First-principles data

Formula & Space group & Method & Electron Frohlich coupling & Electron polaron binding [meV] & Electron polaron mass [m_e] & Hole Frohlich coupling & Hole polaron binding [meV] & Hole polaron mass [m_e] \\
\hline
Zn$_{5}$Te$_{4}$S & #44 & r²SCAN+rVV10 and r²SCAN & 0.302 & 8.7 & 0.15 & 0.592 & 17 & 0.45 \\